Calculated properties

Within GFN1-xTB (tight binding), zirconium disulfide [Pca2$_{1}$] is found to have a directional harmonic mean hole mass ⟨1/m$_{h}$*⟩⁻¹ of 0.796 m₀.
Within DFT-PBEsol, O3-NaRhO$_{2}$ (-1.5% biaxial strain parallel to (0001)) (remark: doubtful) is found to have a directional harmonic mean hole mass ⟨1/m$_{h}$*⟩⁻¹ of 3.986 m₀.
Rb2SnBrClI4 [I4mm] (on the lattice of Cs2SnBrClI4) was studied in DFT-PBE (remark: doubtful), where its directional harmonic mean hole mass ⟨1/m$_{h}$*⟩⁻¹ equals 0.963 m₀.
Within DFT-PBEsol, Al1 Ga1 In2 N4 [P3m1] (+2.4% [0001] uniaxial strain) (remark: doubtful: the gap is so narrow that the bands may be inverted) is found to have a directional harmonic mean hole mass ⟨1/m$_{h}$*⟩⁻¹ of 0.175 m₀.